{"compound": "ZrPt", "space_group": "Cmcm, No. 63", "method": "the RPA on formation and cohesion (on r2SCAN's orbitals)", "remark": "from hcp Zr", "energy of formation from the elements within the RPA [eV per atom]": -1.13, "observed": "formation enthalpy -190 kJ/mol"}